First-principles data

With DFT-LDA, we obtain for Ge substituting for Al (site 2 of 2) in Al2B3As3Sb2 (C2) (1 in 10) a density of states within about 0.4 eV of the Fermi energy of 0.197 states/eV per atom.
Calculations on Zr4GaC2P (P-6m2) with optB88-vdW yield a density of states within about 0.4 eV of the Fermi energy of 0.421 states/eV per atom.
Calculations on HfNb2VN4 (P3m1) with TM yield a density of states within about 0.4 eV of the Fermi energy of 0.318 states/eV per atom.
Calculations on Ir substituting for Pt in Rh2Pt (P-3m1) (1 in 9) with DFT (PBEsol) yield a density of states within about 0.4 eV of the Fermi energy of 1.484 states/eV per atom.
With DFT (r2SCAN), we obtain for Pb incorporated on the Mg sublattice (PbMg) in Mg2Pd3Sn3 (P63/mcm) (sublattice concentration 1/8) a density of states within about 0.4 eV of the Fermi energy of 0.333 states/eV per atom.
Calculations on C incorporated on the S sublattice (CS) in Y6CuSe3S2 (C2/m) (sublattice concentration 1/8) with hybrid DFT (HSE06) yield a density of states within about 0.4 eV of the Fermi energy of 0.337 states/eV per atom.
Calculations on Zn incorporated on the Al sublattice (ZnAl) in Ta3Ru4Al (P4/mmm) (sublattice concentration 1/4) with r2SCAN+SOC yield a density of states within about 0.4 eV of the Fermi energy of 0.550 states/eV per atom.
With hybrid DFT (HSE06), we obtain for a neutral Pd antisite on the Ir site (PdIr) in IrPd3 (I4/mmm) (supercell of 32 atoms) a density of states within about 0.4 eV of the Fermi energy of 0.893 states/eV per atom.
Calculations on Ga incorporated on the Al sublattice (GaAl) (9-fold site) in PdAl3 (Pnma) (sublattice concentration 1/24) with DFT (PBEsol) yield a density of states within about 0.4 eV of the Fermi energy of 0.279 states/eV per atom.
Calculations on Zr10IrSb5 (C2) with DFT (PBEsol) yield a density of states within about 0.4 eV of the Fermi energy of 0.795 states/eV per atom.
Calculations on a neutral U vacancy in U3As4 (I-43d) (28-atom cell) with DFT-LDA yield a density of states within about 0.4 eV of the Fermi energy of 2.159 states/eV per atom, an electron spin polarization in an energy window around EF of 65.34 %, a cell spin magnetic moment of 17.67 Bohr magnetons and a largest local magnetic moment (spin contribution) of 1.553 Bohr magnetons.
Calculations on a neutral Se-site vacancy (VSe) (site 2 of 2) in Cr4SnSe8 (R-3m) (supercell of 26 atoms) with AM05 (remark: doubtful: the cells may differ in a second way, such as a distortion that only some of them made, so their differences needn't come from the stated change) yield a density of states within about 0.4 eV of the Fermi energy of 0.431 states/eV per atom and an electron spin polarization in an energy window around EF of 64.07 %.
Calculations on a neutral Pd-site vacancy (VPd) in La2PdSi3 (Fmmm) (supercell of 24 atoms) with DFT (PBEsol) yield a density of states within about 0.4 eV of the Fermi energy of 0.477 states/eV per atom.
With DFT (r2SCAN), we obtain for a neutral Ni-site vacancy (VNi) in Co3Ni2O8 (C2/m) (supercell of 26 atoms) (remark: doubtful) a density of states within about 0.4 eV of the Fermi energy of 0.382 states/eV per atom, an electron spin polarization in an energy window around EF of -21.83 %, a cell spin magnetic moment of 8.739 Bohr magnetons and a largest local magnetic moment (spin contribution) of 1.484 Bohr magnetons.
Calculations on SrPt2CuGa (I-4m2) with DFT (r2SCAN) yield a density of states within about 0.4 eV of the Fermi energy of 0.398 states/eV per atom.
With DFT (r2SCAN), we obtain for C substituting for Si in NiSi (Pmmn) (1 in 16) a density of states within about 0.4 eV of the Fermi energy of 0.266 states/eV per atom.